Crystal; Space group; Method; Effective mass of electrons [m_0]
KSbS2; C2/c, No. 15; r2SCAN+rVV10; 0.61